Simulation summary

[r2SCAN] YRh2Sn in P4/mmm, Sb substituting for Sn, 1 in 8: lattice constant a = 4.468 Å, lattice constant c = 3.633 Å, mean distance from the doped site to its 12 nearest neighbours = 2.984 Å, change in volume per atom = 0.177 %
[r2SCAN] Ta2NbSiC4 in P3m1, No. 156: lattice constant a = 3.296 Å, lattice constant c = 11.21 Å, density = 8.364 g/cm³, mean distance to the nearest neighbour = 2.009 Å, shortest distance between two atoms = 1.916 Å